Relaxed structures from a DFT study of the gas-phase reaction RuCp2 + Si(NH2)4 → Ru(NH2)Cp + Si(NH2)3(cyclo[CHCHCHCHCH]); second reactant: a molecular model of an amino group, surface modeled: silicon nitride

They can include metastable forms and fragments. Learned potentials proposed many of the starting structures.

An intermediate (10 C, 18 H, 4 N, 1 Ru and 1 Si atoms, singlet), relaxed in ωB97X-D3(BJ):
34
pbc="F F F"
Ru -1.051 -0.079 -0.34
C 1.398 1.026 1.215
H 1.889 1.134 2.193
C -0.117 1.074 1.309
H -0.638 0.794 2.225
C -0.585 2.007 0.364
H -1.554 2.503 0.422
C 0.586 2.657 -0.255
H 0.525 3.437 -1.019
C 1.717 2.118 0.249
H 2.736 2.38 -0.049
C -2.246 -0.142 -2.186
H -1.828 -0.006 -3.183
C -2.749 0.892 -1.354
H -2.808 1.946 -1.621
C -3.194 0.299 -0.115
H -3.653 0.823 0.723
C -2.948 -1.095 -0.195
H -3.177 -1.824 0.582
C -2.347 -1.381 -1.479
H -2.085 -2.365 -1.868
N 3.065 -1.391 -0.269
H 3.854 -1.767 0.231
H 3.267 -1.203 -1.237
Si 1.685 -0.765 0.575
N 0.893 -0.204 -1.12
H 0.935 -0.906 -1.85
H 1.258 0.66 -1.501
N 2.132 -1.402 2.215
H 2.308 -2.399 2.273
H 2.9 -0.934 2.68
N 0.046 -1.605 0.659
H -0.022 -2.456 0.111
H -0.191 -1.827 1.618
